DFT results

With RPBE on r2SCAN geometries, we obtain for hafnium diffusing by the vacancy mechanism in trigonal Nb₂N (niobium subnitride) in P3̄1m, trigonal (substituting for Nb, as a complex with a vacant Nb site) (remark: the same calculation in r2SCAN missed its lab check) an extrinsic diffusion activation energy (fixed vacancy concentration) of 2.99 eV.